{"compound": "Ru(0001)-p(2×2)-O (θ = 1/4, hcp sites)", "system": "Ru atom (bonded to 10 C) of intact adsorbed (2,4-dimethylpentadienyl)(ethylcyclopentadienyl)ruthenium, coverage 0.99 per nm²", "method": "PBEsol ΔSCF on r²SCAN+rVV10 geometries", "remark": "its lab check passed, but had no case like this; less sure for a transition metal in a compound", "Ru 3d5/2 binding energy (referenced to the Fermi level, calibrated to one measured line) [eV]": 280.47, "XPS chemical shift of Ru 3d5/2 from the substrate component [eV]": 0.48}